Crystal  System  Functional  Remark  Peak cross-section of the O K-edge absorption (1st of 3 peaks) [Mb]  Peak cross-section of the O K-edge absorption (2nd of 3 peaks) [Mb]  Peak cross-section of the O K-edge absorption (3rd of 3 peaks) [Mb]
InGaZnO4 quenched into the amorphous state at 3 K ps⁻¹  O atom (of a hydroxyl; neighbours Zn at 2.00 Å (which has 5 O), Zn at 2.05 Å (4 O), In at 2.21 Å (5 O); H at 1.001 Å; 1.0 Å from the defect) at interstitial H (charge +1; as a hydroxyl; nearest metals Zn at 2.4 Å, Zn at 2.4 Å, In at 2.5 Å, Ga at 2.6 Å and Ga at 2.9 Å), broadening width 1 eV, energies corrected to reproduce the experimental peak in ZnO  r2SCAN with a full core hole  not checked against measurements; a learned potential made the glass; includes a lasting rearrangement of the glass  1.70  0.43  0.38
amorphous In-Ga oxide (In:Ga = 2:1)  O atom (neighbours Ga at 1.89 Å (which has 4 O), In at 2.11 Å (5 O), In at 2.21 Å (6 O), In at 2.41 Å (6 O)), defect-free, quenched sample 3, 1 eV broadening, energy scale calibrated to ZnO's measured peak  r2SCAN with half a core hole  not checked against measurements; a learned potential made the glass  1.14  1.05  1.07